DFT results

BaPb2S3 (P-3m1, #164) by DFT-LDA → formation energy per atom -1.14 eV per atom
Ti5Nb (Amm2, #38) by MS0 (remark: doubtful: it includes the strain energy of another functional's geometry) → formation energy per atom 0.07 eV per atom
Ti2VN3 (P21/m, #11) by PET-OMAD-S (machine-learned potential) → formation energy per atom -1.70 eV per atom
BaSrMgS2I2 (I4mm) by PBEsol+D3 → formation energy per atom -2.21 eV per atom
AtBr2Cl (Cmc21, #36) by optB88-vdW → formation energy per atom -0.52 eV per atom
BeCd3S4 (I-42m, #121) by WC (remark: doubtful: it includes the strain energy of another functional's geometry) → formation energy per atom -0.73 eV per atom
W2Cr2CN3 (P-6m2, #187) by DFT (PBEsol) → formation energy per atom -0.38 eV per atom
In3GaTeSe3, ultrathin sheet by DFT (PBEsol) → formation energy per atom -0.42 eV per atom
BaBi2As (C2/m) by r2SCAN meta-GGA → formation energy per atom -0.58 eV per atom
KTmS2 (R-3m, #166) by PET-OMat-S (machine-learned potential) → formation energy per atom -1.89 eV per atom
InAlTe2S (Cm, #8) by PBEsol+D3(BJ) → formation energy per atom -0.45 eV per atom
BaYLiSe3 (P21/m, #11) by PET-OMAD-S (machine-learned potential) → formation energy per atom -1.83 eV per atom